Calculated properties

monoclinic Nb₆BC₃ [C2, no. 5], neutral Nb vacancy (VNb) (site 4 of 4), 30-atom supercell, elemental reference states / DFT (PBEsol) / defect formation energy 3.53 eV